{"compound": "Ca2Al2O5", "space_group": "Fmmm", "system": "Pb substitutional on Al (4-fold site), substitution level 1/8", "method": "PBEsol+D3(BJ)", "net μ_spin per cell [Bohr magnetons]": 1, "largest on-site spin moment [Bohr magnetons]": 0.193}
{"compound": "Sc3PdAg3O8", "space_group": "C2/m", "system": "Hg substituting for Ag (site 2 of 2), 1 in 6", "method": "vdW-DF2", "remark": "doubtful", "net μ_spin per cell [Bohr magnetons]": 0.002, "largest on-site spin moment [Bohr magnetons]": 0.001}